DFT results

## SiO2 on Si(001) under 1.5% biaxial tension, O atom (bonded to 2 Si at 1.63 to 1.65 Å with an angle of 132°; 3.4 Å from the defect's centre; 1.7 Å into the amorphous SiO2 from the interface) at an O vacancy (charge 0; 0.3 Å into the Si from the interface) in a stack
HSE06 results
remark: one small model of the interface
net charge on O from ground-state IAO population analysis: -0.91 e

## amorphous SiO2 capped with amorphous Al2O3, O atom (bonded to 1 Si at 1.77 Å and 2 Al at 1.89 to 1.92 Å; 1.7 Å from the defect's centre; 0.4 Å into the amorphous SiO2 from the interface) at an O vacancy (charge +2; 1.2 Å into the amorphous Al2O3 from the interface) in a stack
HSE06 results
remark: one small model of the interface; includes a wider rearrangement of the stack
net charge on O from ground-state IAO population analysis: -0.86 e

## amorphous SiO2 capped with amorphous Y2O3, O atom (bonded to 2 Si at 1.63 to 1.64 Å with an angle of 120°; 1.3 Å into the amorphous SiO2 from the interface) in a stack
HSE06 results
remark: one small model of the interface
net charge on O from ground-state IAO population analysis: -0.91 e

## amorphous SiO2 on β-Ga2O3(010), O atom (bonded to 1 Si at 1.59 Å and 1 Ga at 1.76 Å with an angle of 131°; 1.1 Å into the amorphous SiO2 from the interface) in a stack
HSE06 results
remark: one small model of the interface
net charge on O from ground-state IAO population analysis: -0.88 e